[PBE0@PBE] beta-tridymite SiO2 [P63/mmc], +2.4% [11-20] uniaxial strain: calculated energy band gap = 7.91 eV [experimental value: unstrained SiO2 (amorphous): band gap 8.9 eV (approximate)]
[PBE] In3Ga5N4As4 [P3m1], +0.75% [1-100] uniaxial strain: volume per atom = 19.2 Å³/atom
[PBEsol] BaW6O18 [P6mm], -3% biaxial strain in the (0001) plane (remark: doubtful): E(ε) − E(0) = 39.66 meV atom⁻¹
[GFN1-xTB (tight binding)] SiGe [Pmna]: calculated E_g (direct) = 0.349 eV
[PBEsol] K2AgBr3 [P-3m1], in the K2AgCl3 lattice: ⟨d_NN⟩ = 2.930 Å, mean Br-site bond distance (CN = 6) = 2.975 Å
[r2SCAN] SnGe3 [C2/m] (remark: doubtful: it includes the strain energy of another functional's geometry): formation enthalpy = 0.06 eV atom⁻¹
[LDA] half-Heusler TaFeSb: volume per atom = 16.6 Å³/atom
[PBE] WC-type NbN, P = 2.5 GPa (remark: without LO-TO splitting): maximum zone-center phonon frequency (no LO-TO splitting) = 530 cm⁻¹